Computed values

Calculations on NiCu3 in I4/mmm with EAM (force field) yield a lowest zone-center optical phonon frequency (negative if imaginary) of 183.8 1/cm.
Calculations on CdI2-type PtSe2 with rev-vdW-DF2 yield a lowest zone-center optical phonon frequency (negative if imaginary) of 158.0 1/cm.
Calculations on beta-MoSi2 in P6222 (+2.4% uniaxial strain along [1-100], other dimensions held) with PET-OMAD-S (machine-learned potential) yield a lowest zone-center optical phonon frequency (negative if imaginary) of 180.3 1/cm.
With GFN1-xTB (tight binding), we obtain for an atomically thin sheet of NbS2 (under an in-plane biaxial strain of +2%) a lowest zone-center optical phonon frequency (negative if imaginary) of 174.3 1/cm.